Simulation summary

compound, space group, system, theory, volume [Å³ per atom]
trigonal Hf1 Pt1 S6 Zr1, P3m1, (0001)-plane biaxial strain: +0.75%, rVV10, 21.9